## Ag2MgO4 (space group I41/a)
r2SCAN+rVV10 results
magnetic moment: 0.00 μB per atom

## Sc$_{2}$GaN$_{3}$ (space group Cmc2$_{1}$, No. 36)
DFT-r2SCAN results
magnetic moment: 0.00 μB per atom

## CdSnTe$_{2}$ (space group P3m1, No. 156)
r2SCAN+rVV10 results
magnetic moment: 0.00 μB per atom

## TaP (space group I4$_{1}$md, No. 109)
DFT-r2SCAN results
magnetic moment: 0.00 μB per atom